Simulation summary

When Bi1 Li1 O3 in R-3 (keeping the LiNbO3 lattice) is calculated with MACE-MPA-0 (machine-learned potential), the lowest ω_opt(Γ) (< 0 if imaginary) is 88.87 1/cm.